AgHSe (No. 40); DFT-r2SCAN; formation energy per atom: -0.06 eV per atom